First-principles data

triclinic HfPdS6Zr (space group P1) by r2SCAN+D3(BJ) (remark: doubtful) => electron band mass 0.52 m_e
tetragonal ordered MgS0.5Te0.5 (space group I-42d) by HLE17 => electron band mass 0.26 m_e
monoclinic MgPb2SnTe4 (space group P2/m) by DFT-HSE06 (remark: doubtful) => electron band mass 0.22 m_e
trigonal BePb5S3Se3 (space group P3m1) by DFT-r2SCAN => electron band mass 0.57 m_e
orthorhombic ordered Mg0.5Cd0.5S0.25Se0.5Te0.25 (space group Amm2) by vdW-DF-C09 => electron band mass 0.14 m_e
chalcopyrite-type CuN2P, +0.8% biaxial strain in the (100) plane by DFT-HSE06 => electron band mass 0.38 m_e
tetragonal MgO3Ti (space group P4mm) by rev-vdW-DF2 (remark: doubtful) => electron band mass 1.01 m_e
rhombohedral perovskite AlBiO3, +2% biaxial strain in the (10-10) plane by DFT-r2SCAN => electron band mass 0.36 m_e
tetragonal Cd2Mg3Se6Zn (space group P-4m2) by DFT-HSE06 => electron band mass 0.17 m_e
cubic C2N4Si (space group Pn-3m), +1% biaxial strain in the (001) plane by mBJ (remark: doubtful) => electron band mass 1.42 m_e
monoclinic C3GaGe2NSi (space group Pm) by TASK => electron band mass 0.34 m_e
BaSrNb4O12 (space group P2/m), -1.2% biaxial strain in the (100) plane by DFT-r2SCAN => electron band mass 0.97 m_e